Calculated properties

r²SCAN+rVV10 run on NaAlI4 in I-4, (100) surface, 14.3 Å film finished: ionization potential (IP) = 6.80 eV
SCAN+rVV10 run on CdHg4Se4Te in I-4m2, (100) surface, 6.6 Å film finished: ionization potential (IP) = 5.18 eV
HSE run on (010) AlGa2B2P5 surface in Cm, film 3.5 angstroms in thickness finished: ionization potential (IP) = 6.09 eV
r²SCAN run on ScBiO3 in P21/c, (001) surface, 7.5 Å film finished: ionization potential (IP) = 5.97 eV
MS-B86bl run on AuAgBiSe3 in P21/m, (010) surface, 8.2 Å film finished: ionization potential (IP) = 4.87 eV
GGA-PBEsol run on CaZnO2 (calcium zinc oxide) in Pnma, (001) surface plane, film 5.3 angstroms in thickness finished: ionization potential (IP) = 5.83 eV
mTASK run on ZrSn2S6 (zirconium tin sulfide) in P-31m, sheet, 2-layer finished: ionization potential (IP) = 7.30 eV
r²SCAN run on Sr2PtH6 in Cmce, (110) surface, 5.1 Å film finished: ionization potential (IP) = 4.46 eV
HSE run on GaIn3Se3S, sheet finished: ionization potential (IP) = 6.52 eV
HISS+SOC run on HfTeHI in R3m, sheet, 2-layer (remark: doubtful) finished: ionization potential (IP) = 3.29 eV
r²SCAN run on MgPSe3, sheet finished: ionization potential (IP) = 6.27 eV
HSE run on CdHgTe2, (001) film, about 12 Å thick (on the ordered crystal's own axes), with Se for the outermost Te finished: ionization potential (IP) = 5.26 eV
HSE06+D3(BJ) run on Pt2SSe3 in Cm, sheet, 1 ML (remark: doubtful: this k-mesh is coarse for a metal) finished: ionization potential (IP) = 6.36 eV
sX-LDA run on (0001) AcAt3 surface in P6_3/m, film 7.4 angstroms in thickness finished: ionization potential (IP) = 6.39 eV
DFT-LDA run on Zr2N2O in I4/mmm, (100) surface, 12.0 Å film finished: ionization potential (IP) = 5.06 eV
DFT-LDA run on CaAl2O4 (calcium aluminum oxide) in P2_1/m, (010) surface plane, film 7.5 angstroms in thickness finished: ionization potential (IP) = 5.72 eV
r²SCAN run on Al2O3 (aluminum oxide) in Cmc2_1, (100) surface plane, film 19.4 angstroms in thickness finished: ionization potential (IP) = 8.97 eV
SOGGA run on (10-10) Sn2Pb2S3Se surface in R-3m, film 4.8 angstroms in thickness finished: ionization potential (IP) = 4.38 eV
r²SCAN run on PdCl2 (palladium chloride), neutral Cl vacancy (V_Cl) in a sheet, 36-atom simulation cell finished: ionization potential (IP) = 6.22 eV
HSE run on KIrS2 (potassium iridium sulfide) in R-3m, (11-20) surface plane, film 9.3 angstroms in thickness finished: ionization potential (IP) = 3.98 eV
HSE run on V2AgO6 (vanadium silver oxide) in P-1, (100) surface plane, film 6.9 angstroms in thickness (remark: doubtful) finished: ionization potential (IP) = 7.69 eV
DFT-LDA run on Ca-Pd compound Ca2Pd in P-62m, (10-10) surface plane, film 6.8 angstroms in thickness finished: ionization potential (IP) = 1.84 eV
HSE06+D3 run on HfPt3Se8 (hafnium platinum selenide) in C2/m, sheet, 1 ML finished: ionization potential (IP) = 5.79 eV
HSE06+D3 run on Sb6STe8 in Cm, sheet, 1 ML (remark: doubtful) finished: ionization potential (IP) = 5.41 eV